Calculated properties

Task: estimate the HSE06 on r2SCAN+rVV10 geometries result for a slab model of the orthorhombic Pca21 HfO₂ (110) surface (free-standing, 8 cation layers) (polar axis c, at +1.5% biaxial strain, bare) (remark: not checked against measurements; the k-mesh can miss a band edge).
Answer: electron affinity from the bulk CBM, averaged over both surfaces 0.81 eV